First-principles data

crystal  symmetry  system  functional  result
MgZrIrIn  F-43m, #216  +3% uniaxial strain along [110], other dimensions held  PET-OMat-S (machine-learned potential)  ΔE vs. the undeformed cell 10.91 meV per atom; uniaxial stress σ (positive in tension) 6.093 GPa
ZrS2  P63mc  -3% biaxial strain in the (0001) plane  r²SCAN+D3(BJ)  ΔE vs. the undeformed cell 23.13 meV per atom; half-trace of the in-plane stress tensor (compression negative) -5.560 GPa
ScTaO4  I-4m2  -0.75% uniaxial strain along [001]  PET-OMAD-S (machine-learned potential)  ΔE vs. the undeformed cell 0.284 meV per atom; uniaxial stress σ (positive in tension) -0.922 GPa
HfSSe  P3m1, #156  -1% biaxial strain in the (0001) plane  rVV10  ΔE vs. the undeformed cell 2.249 meV per atom; half-trace of the in-plane stress tensor (compression negative) -1.512 GPa
AgCNS  Pnnm, #58  -0.75% biaxial strain in the (001) plane  r2SCAN  ΔE vs. the undeformed cell 0.222 meV per atom; half-trace of the in-plane stress tensor (compression negative) -0.214 GPa
ordered Ga0.25Al0.75As0.75Sb0.25  P3m1, #156  -1.2% biaxial strain in the (0001) plane  r2SCAN  ΔE vs. the undeformed cell 3.527 meV per atom; half-trace of the in-plane stress tensor (compression negative) -1.967 GPa
ordered Cs1.5Rb0.5LiP  Pm, #6  +3% uniaxial strain along [100]  r2SCAN  ΔE vs. the undeformed cell 0.698 meV per atom; uniaxial stress σ (positive in tension) 0.203 GPa
SiSn  Pmma  +3.6% biaxial strain in the (001) plane, other dimensions held  vdW-DF-C09  ΔE vs. the undeformed cell 25.17 meV per atom; half-trace of the in-plane stress tensor (compression negative) 3.864 GPa
β-GaSe  -  +1% biaxial strain in the (10-10) plane  rVV10  ΔE vs. the undeformed cell 1.036 meV per atom; half-trace of the in-plane stress tensor (compression negative) 0.624 GPa
CN  Pnnm  +2.4% biaxial strain in the (010) plane  MACE-MPA-0 (machine-learned potential)  ΔE vs. the undeformed cell 17.93 meV per atom; half-trace of the in-plane stress tensor (compression negative) 18.57 GPa
Pb3SnSe4  R-3m, #166  -2% biaxial strain in the (0001) plane  r2SCAN  ΔE vs. the undeformed cell 5.647 meV per atom; half-trace of the in-plane stress tensor (compression negative) -1.585 GPa
NbNi3  Pmmn, #59  +1.6% biaxial strain in the (010) plane, other dimensions held  PET-OMat-S (machine-learned potential)  ΔE vs. the undeformed cell 9.170 meV per atom; half-trace of the in-plane stress tensor (compression negative) 7.181 GPa
PbS2  I4/mcm, #140  +2.4% uniaxial strain along [100]  PBEsol  ΔE vs. the undeformed cell 1.556 meV per atom; uniaxial stress σ (positive in tension) 0.922 GPa
InP  -  +2% biaxial strain in the (110) plane, other dimensions held  GFN1-xTB (tight binding)  ΔE vs. the undeformed cell 9.797 meV per atom; half-trace of the in-plane stress tensor (compression negative) 2.815 GPa
2H-SnS2  -  +1.6% uniaxial strain along [11-20]  r²SCAN+rVV10  ΔE vs. the undeformed cell 2.179 meV per atom; uniaxial stress σ (positive in tension) 1.875 GPa
Rb3Al2GaBi3H3  R3  +3% uniaxial strain along [1-100]  r2SCAN  ΔE vs. the undeformed cell 3.643 meV per atom; uniaxial stress σ (positive in tension) 1.372 GPa
ordered Cd0.8Zn0.2S0.8Se0.2  R3m, #160  +3.6% biaxial strain in the (0001) plane, other dimensions held  Stillinger-Weber (force field)  ΔE vs. the undeformed cell 29.59 meV per atom; half-trace of the in-plane stress tensor (compression negative) 5.066 GPa
InAlO3  R3m, #160  +1% uniaxial strain along [11-20]  r²SCAN+rVV10  ΔE vs. the undeformed cell 0.683 meV per atom; uniaxial stress σ (positive in tension) 2.128 GPa
ordered Ga0.2In0.8P0.4As0.6  Imm2, #44  +2% biaxial strain in the (001) plane  LDA  ΔE vs. the undeformed cell 5.434 meV per atom; half-trace of the in-plane stress tensor (compression negative) 1.664 GPa
CaAl2O4  P21/m, #11  +1.2% uniaxial strain along [100]  r²SCAN-L  ΔE vs. the undeformed cell 1.576 meV per atom; uniaxial stress σ (positive in tension) 4.638 GPa
ordered AlP0.4As0.2Sb0.4  R3m, #160  -3% biaxial strain in the (0001) plane  PBEsol  ΔE vs. the undeformed cell 20.29 meV per atom; half-trace of the in-plane stress tensor (compression negative) -4.381 GPa
NbZr2C  Cmcm, #63  +1% biaxial strain in the (010) plane  PET-OMat-S (machine-learned potential)  ΔE vs. the undeformed cell 2.695 meV per atom; half-trace of the in-plane stress tensor (compression negative) 2.475 GPa
zinc-blende AlP  -  -1% uniaxial strain along [110]  PBEsol  ΔE vs. the undeformed cell 0.798 meV per atom; uniaxial stress σ (positive in tension) -1.250 GPa
zinc-blende MgTe  -  -2.4% uniaxial strain along [001]  PET-OMat-S+D3(BJ) (machine-learned potential)  ΔE vs. the undeformed cell 0.579 meV per atom; uniaxial stress σ (positive in tension) -0.281 GPa